{"compound": "aluminum-doped ZrO2 in the polar Pca2_1 phase, Al on 6.25% of cation sites with compensating V_O on 1.56% of O sites", "system": "stress-free, one quasi-random Zr30Al2O63 cell", "method": "r2SCAN+rVV10", "remark": "not checked against measurements", "lattice constant a [Å]": 5.257, "lattice constant b [Å]": 5.044, "lattice constant c [Å]": 5.069}
{"compound": "thermal ALD of TiSi2 on Si-terminated C54-TiSi2(111) from Ti(CH3CH(CH3)O)4, then SiHCl3, then H2", "system": "doses: 10 Pa for 2 s then 100 Pa for 10 s then 100 Pa for 10 s, with 5 s purges", "method": "a mean-field microkinetic model on optB88-vdW//rev-vdW-DF2 (worse than guessing on published processes)", "remark": "this model missed its lab check; the model has no sink for the precursor's carbon, so any that stays limits growth; saturation is unsure, as dense layers rebuild the surface; etching, with solid C favoured; that may be false, as this functional puts deposition too far uphill; the amount may depend on the film's assumed reach", "net Si growth per cycle (300 °C) [atoms/nm²]": -10, "net Ti growth per cycle (300 °C) [atoms/nm²]": -5.0, "net Si growth per cycle (400 °C) [atoms/nm²]": -10, "net Ti growth per cycle (400 °C) [atoms/nm²]": -5.0}
{"compound": "a-In–Ga–Zn–O with cation ratio In:Ga:Zn = 1:3:2", "system": "Ga atom (bonded to 4 O; 3.95 Å from the defect) at an O vacancy holding one H (charge -1; as H on metal; the missing O was bonded to 1 In, 1 Ga and 1 Zn; nearest metals Zn at 1.8 Å, In at 2.3 Å, Ga at 2.8 Å, Zn at 3.2 Å and Ga at 3.5 Å)", "method": "DFT (r2SCAN)", "remark": "such values missed their lab check; a learned potential made the glass; metals trap two of the electrons, and in HSE06 such forms are almost never as stable as charge +1; includes a lasting rearrangement of the glass", "quadrupole coupling C_Q of ⁷¹Ga [MHz]": 16.3, "field-gradient asymmetry η": 0.44}
{"compound": "missing O atom near the interface of an Al2O3 film on Al0.25Ga0.75N(0001)", "system": "4.8 Å into the amorphous Al2O3 from interface 1, the Ga face, (0001), of Al0.25Ga0.75N against Al2O3, at a site bonded to 3 Al, Fermi level at the VBM of Al0.25Ga0.75N, against O2 molecules", "method": "DFT (r2SCAN)", "remark": "one site in one model; not checked against measurements", "formation energy (charge +1) [eV]": 4.65, "formation energy (charge 0) [eV]": 6.70}